At the r²SCAN and r²SCAN+rVV10 level, monoclinic Ga2AlTe3 (space group C2/m) shows a static dielectric constant κ of 9.9.

According to r²SCAN+rVV10, Si(SO4)2 (space group C2/m) (at 300 K) has a lattice thermal conductivity κ_L of an individual 100 nm crystallite along the a axis of 1.2 W/m·K, a b-axis lattice thermal conductivity of a single 100 nm grain of 0.65 W/m·K and a c-axis κ_ph within one 100 nm crystallite of 15 W/m·K.

At the r2SCAN level, tetragonal ZnGa2S4 (zinc thiogallate) (space group P-42m) shows an ω_max of 398 cm⁻¹, a highest long-wavelength LO phonon frequency ω_LO of 392 cm⁻¹, a mean phonon frequency of 228 cm⁻¹, a Debye temperature θ_D from the average phonon frequency of 437 K, a largest frequency gap in the phonon band structure of 36 cm⁻¹ and a phonon zero-point energy E_ZP of 42.4 meV per atom.

At the r2SCAN level, rhombohedral Cu3VSeS3 (space group R3m) (temp. 300 K) shows a phonon thermal conductivity (κ_ph) of 9.0 W/m·K, a lattice thermal conductivity without isotope scattering of 9.2 W/m·K, a κ_L at 100 nm grain size of 4.0 W/m·K, a lattice contribution to the thermal diffusivity of 4.9 mm²/s, a ρc_v of 1.86 MJ/(m³ K) and an anharmonic phonon linewidth as a percentage of phonon frequency (weighted by heat capacity) of 1.5.